Simulation summary

AuCu6Sn5 (P-6m2, No. 187) by optB88-vdW -> DOS near EF (about ±0.4 eV) 0.364 states/eV per atom